Computed values

DFT-r2SCAN run on monoclinic TiMo11 (space group #12), Hf_Mo defect (site 4 of 5), substituted fraction x = 1/33 finished: a = 4.474 Å, b-axis length = 13.37 Å, lattice constant c = 6.315 Å, mean distance between the dopant and its 8 nearest neighbours = 2.785 Å, lattice volume change on a per-atom basis = 0.824 %
DFT (LDA) run on trigonal Ca9Sn3O2 (space group #164), Cd_Ca defect (14-fold site), substituted fraction x = 1/18 finished: calculated highest occupied to lowest unoccupied eigenvalue gap = 0.000 eV